First-principles data

| Crystal | System | Theory | Calculated VBM–CBM gap [eV] |
|---|---|---|---|
| Nb2Co | (101) film, about 10 Å thick, with Fe for the outermost Co | PBEsol | 0.00 |